First-principles data

Within SevenNet-l3i5 (machine-learned potential), InScSi2O7 (space group C2) (+2% biaxial strain in the (001) plane) is found to have a ΔE vs. the undeformed cell of 6.042 meV per atom and a direction-averaged in-plane stress σip (positive for tension) of 3.926 GPa.
Within MACE-MPA-0 (machine-learned potential), Si2GeSn (space group P-4m2) (-2% uniaxial strain along [001]) is found to have a ΔE vs. the undeformed cell of 1.918 meV per atom and an axial stress under uniaxial loading (tensile positive) of -1.244 GPa.
Within PBE+D3(BJ), rutile SnO2 (space group P42/mnm) (+1.6% uniaxial strain along [001]) is found to have a ΔE vs. the undeformed cell of 2.691 meV per atom and an axial stress under uniaxial loading (tensile positive) of 4.414 GPa.
Within rigid-ion Morse (force field), TiMg2GeO6 (space group R3) (-0.5% biaxial strain in the (0001) plane) is found to have a ΔE vs. the undeformed cell of 0.713 meV per atom and a direction-averaged in-plane stress σip (positive for tension) of -2.219 GPa.
S (space group Pm-3m) (+0.5% uniaxial strain along [111]) was studied in PET-OMat-S (machine-learned potential), where its ΔE vs. the undeformed cell equals 0.070 meV per atom and its axial stress under uniaxial loading (tensile positive) equals 0.261 GPa.
Hf8N5 (space group P-4m2) (+1.2% uniaxial strain along [001]) was studied in r²SCAN (remark: doubtful), where its ΔE vs. the undeformed cell equals 1.703 meV per atom.
Within GGA-PBE, SnPbLi2 (space group P4/mmm) (+3% uniaxial strain along [110], other dimensions held) (remark: doubtful) is found to have a ΔE vs. the undeformed cell of 3.358 meV per atom.
Al3Ga2YN6 (space group P3m1) (+1% biaxial strain in the (11-20) plane) was studied in PET-OMAD-S (machine-learned potential), where its ΔE vs. the undeformed cell equals 2.373 meV per atom and its direction-averaged in-plane stress σip (positive for tension) equals 3.231 GPa.
Within SevenNet-l3i5 (machine-learned potential), Mn3Ge (space group Pm-3n) (-1% uniaxial strain along [001]) is found to have a ΔE vs. the undeformed cell of 0.514 meV per atom and an axial stress under uniaxial loading (tensile positive) of -1.500 GPa.
TiTa5Al2C4 (space group P3m1) (-1.6% uniaxial strain along [11-20]) was studied in PET-MAD-S 1.6 (machine-learned potential), where its ΔE vs. the undeformed cell equals 2.644 meV per atom and its axial stress under uniaxial loading (tensile positive) equals -3.884 GPa.
CoMn (space group P4/mmm) (-1% biaxial strain in the (110) plane) was studied in MEAM (force field), where its ΔE vs. the undeformed cell equals 1.377 meV per atom and its direction-averaged in-plane stress σip (positive for tension) equals -1.966 GPa.
Within GFN1-xTB (tight binding), ordered In0.2Ga0.6Al0.2N (space group Cm) (+3% uniaxial strain along [100]) is found to have a ΔE vs. the undeformed cell of 5.280 meV per atom and an axial stress under uniaxial loading (tensile positive) of 4.145 GPa.